Simulation summary

Formula  Case  Method  Remark  Result
conversion of surface-bound cyclo[C(CHC)CH(O)CCHCHCH] to cyclo[C(CHC)CCHCHCCH(O)] by O adatoms, with OH* as co-product, on Ru(10-15)  -  optB88-vdW//rev-vdW-DF2  the same calculation in rev-vdW-DF2 missed its lab check  activation energy relative to the separately adsorbed reactants 1.79 eV
HCOOH* + O* → HCOO* + OH* over Mo(110) at an O precoverage of 6.2 per nm²  periodic surface cell of 1.12 square nanometres  optB88-vdW//rev-vdW-DF2  the same calculation in rev-vdW-DF2 missed its lab check on clean surfaces' barriers; the layer rearranges into a higher form than its reference, and a lower one may exist  activation energy relative to the separately adsorbed reactants 0.16 eV; reverse activation energy relative to the separately adsorbed products 0.61 eV; change in transition-state energy from the clean surface, with both energies relative to the gas 0.73 eV